Computed values

clean TiN(100) surface, surface Ti atom (bonded to 5 N, and to Si of the adsorbate; level with the adsorbate-free surface's top heavy atom) beside the adsorbed product of the step SiH(NMe2)3 → SiH(NMe2)2* + NMe2*, coverage 0.86 per nm²; r²SCAN ΔSCF on r²SCAN+rVV10 geometries (remark: its lab check passed, but had no case like this; the program warned about the relaxation's electronic state; the product may have lower forms); ΔEB(Ti 2p3/2) relative to the substrate line 0.05 eV; ΔBE_initial(Ti 2p3/2) vs. substrate peak 0.00 eV; final-state relaxation term in BE(Ti 2p3/2) − BE(substrate Ti 2p3/2) 0.05 eV